Computed values

BF3 on am-InGaZnO4 with a surface OH concentration of 6.9×10¹⁴ cm⁻², coverage 0.86 per nm², intact; r²SCAN+rVV10 (remark: partly dissociated, with a bond stretched by over 18%; one small patch, and a learned potential made the glass; the surface is metastable, as it has a lower form; a bond of the surface opens); minimum F-Ga distance between adsorbate F and surface Ga 1.90 angstrom; minimum B-O distance between adsorbate B and surface O 1.42 angstrom; minimum H-bond length, surface O-H···F (H···acceptor distance) 1.80 angstrom; largest change in d(B–F) from the free to the adsorbed molecule 0.273 angstrom